Computed values

1. H$_{2}$O$_{2}$ adsorption on clean P6_3mc ZnO(10$\bar{1}$0), non-dissociative adsorption, θ = 0.75 nm⁻²: r²SCAN+rVV10 adsorption energy (negative if bound) -1.59 eV